DFT results

According to r²SCAN on r²SCAN+rVV10 geometries, the adsorbed product of the step O-MoCl4* + HCOOH → O-MoCl3(O2CH)* + HCl (earlier: MoCl5 binds at O-H and loses Cl as HCl) on α-cristobalite SiO<sub>2</sub>(101) slab with single (Q3) silanols at a coverage of 4.9 nm⁻² (θ = 0.61 nm⁻²) (remark: the product may have lower forms) has an adsorbate-induced VL shift vs. the surface before adsorption of -0.12 eV.